| Crystal | System | Functional | TS distance between the two H atoms that become bonded [Å] | TS bond length of the P–H bond that is cleaved [Å] | TS bond length of the Ge–H bond that is cleaved [Å] | Lower bound on ν‡ (imaginary mode, absolute value) [cm^-1] |
|---|---|---|---|---|---|---|
| 2×1-reconstructed Ge(001), otherwise H-terminated | reaction PH2* + H* → PH* + H2(g) (elimination from an adsorbed fragment; the group's H leaves with the other site's H) at neighbouring atoms of two dimers in one row (Ge-PH2 and Ge-H), in-plane supercell area 2.56 nm² | r2SCAN+rVV10 | 0.76 | 2.51 | 2.62 | 146 |